- Ru (space group P63/mmc), free-standing 2.99 nm thick (0001) film, 14 atomic layers, with 7.9 O atoms/nm² adsorbed in an ordered layer on the top face: RPBE on rescaled r2SCAN geometries (remark: a slightly lower magnetic state may exist) DOS at EF per conductor atom 0.981 states/(eV atom)
- Ta (space group Im3̄m), randomly distributed N interstitials, c = 12.0/100 per lattice site: r2SCAN on PBEsol geometries density of states at the Fermi level 0.81 states/(eV atom)
- CoSi₂ (space group Fm3̄m), unsupported (100) film with a thickness of 0.71 nm, made, 5 atomic layers, Si-terminated on both sides, ordered N adlayer of 7.1 atoms/nm² on the top surface: DFT-r2SCAN DOS at EF per conductor atom 0.309 states/(eV atom)
- Co (space group Fm3̄m), free-standing [100] nanowire (d = 0.73 nm), 14 atoms per period: DFT-PBEsol density of states at the Fermi level 1.03 states/(eV atom)